DFT results

When the Sc<sub>3</sub>Ir<sub>2</sub>Co(10-10) surface (space group P-3m1) (7.7 Å thick) is calculated with PBEsol+DMFT, the largest screened d-shell local moment in the paramagnetic phase is 0.640 Bohr magnetons, the instantaneous d-shell moment (maximum over sites) is 1.504 Bohr magnetons and the quasiparticle mass enhancement is 1.399. We ran PET-OMat-S (machine-learned potential) on Mg<sub>4</sub>PtCu (space group I422) and found that its V/N is 18.4 A^3/atom. When the Bi_{Te} defect (site 1 of 4) in Pd₃SSeTe₄ (space group Cm, No. 8) (1 in 12) is calculated with vdW-DF2, the DOS near E<sub>F</sub> (about ±0.4 eV) is 0.565 states/eV per atom. When AcScO<sub>3</sub> (space group Imma) is calculated with TM, the theoretical width of the largest electronic gap close to E<sub>F</sub> is 4.167 eV and the theoretical electronic gap between occupied and empty levels is 4.167 eV. When a C<sub>N</sub> center (site 2 of 4) in In<sub>2</sub>AlN<sub>3</sub> (space group R3) (1 of 24 replaced) is calculated with PET-OMat-S (machine-learned potential), the substitution energy E<sub>sub</sub> is 3.20 eV. We ran HSE06 on a Sn<sub>Ga</sub> center (11-fold site) in Mg<sub>7</sub>Ga<sub>4</sub> (space group P-6m2) (1 of 12 replaced) and found that its substitution energy E<sub>sub</sub> is 0.02 eV. We ran MEAM (force field) on the aluminum nitride(110) surface (space group P4<sub>2</sub>/mnm) (5.6 Å thick) and found that its surface formation energy is 1.66 J/m^2. When the BaIrCu(100) surface (space group C2/m) (21.2 Å thick) is calculated with HSE06, the theoretical E<sub>gap</sub> is 0.00 eV. We ran PET-OMat-S+D3(BJ) (machine-learned potential) on Ti<sub>4</sub>Pt<sub>4</sub>AlInSb<sub>2</sub> (space group I-4) and found that its Debye temperature from elastic constants is 308.9 K. When K2CdGeSe4 (space group I-4) is calculated with r2SCAN, the E<sub>f</sub> is -0.94 eV per atom. When the Ti<sub>2</sub>TaGe<sub>6</sub>(001) surface (space group C222) (20.2 Å thick) is calculated with HISS (remark: doubtful: it includes the strain energy of another functional's geometry), the surface formation energy is 1.91 J/m^2. When the Ag<sub>7</sub>Al(100) surface (space group I4/mmm) (4.0 Å thick) is calculated with HSE06 (remark: doubtful: it includes the strain energy of another functional's geometry), the surface formation energy is 0.91 J/m^2.